Fe4CaAs2 (space group P42/mnm); DFT-r2SCAN; maximum local moment m_max 2.85 μ_B; magnetisation μ0M 1.19 T; unsigned degree of spin polarisation at EF 34 %; energy of the lowest non-ferromagnetic order relative to the ferromagnetic state 26 meV per magnetic atom
Ni2ZnO4 (space group Fd-3m); DFT-r2SCAN; maximum local moment m_max 0.96 μ_B; magnetisation μ0M 0.34 T; unsigned degree of spin polarisation at EF 100 %; energy of the lowest non-ferromagnetic order relative to the ferromagnetic state 6 meV per magnetic atom
OsCrBa2O6 (space group Fm-3m); r2SCAN+U; maximum local moment m_max 2.34 μ_B; magnetisation μ0M 0.00 T; energy of the lowest non-ferromagnetic order relative to the ferromagnetic state -246.2 meV per magnetic atom
SrEuF4 (space group P4/mmm); DFT-r2SCAN (remark: the magnetic order is undecided); maximum local moment m_max 6.79 μ_B; magnetisation μ0M 0.84 T; energy of the lowest non-ferromagnetic order relative to the ferromagnetic state 0.0 meV per magnetic atom
inverse Heusler SnRuMn2 (space group F-43m); DFT-r2SCAN; maximum local moment m_max 3.78 μ_B; magnetisation μ0M 0.00 T; unsigned degree of spin polarisation at EF 0.0 %; energy of the lowest non-ferromagnetic order relative to the ferromagnetic state -21 meV per magnetic atom
Li4CoO3(O2) (space group C2/m); r2SCAN+U; maximum local moment m_max 1.08 μ_B; energy of the lowest non-ferromagnetic order relative to the ferromagnetic state -5 meV per magnetic atom
LaRu3Ga2 (space group P6/mmm); DFT-r2SCAN; maximum local moment m_max 0.87 μ_B; magnetisation μ0M 0.26 T; unsigned degree of spin polarisation at EF 18 %; energy of the lowest non-ferromagnetic order relative to the ferromagnetic state 11 meV per magnetic atom
nickel selenide (space group P4/nmm); DFT-r2SCAN; maximum local moment m_max 0.79 μ_B; magnetisation μ0M 0.00 T; unsigned degree of spin polarisation at EF 0.0 %; energy of the lowest non-ferromagnetic order relative to the ferromagnetic state -23 meV per magnetic atom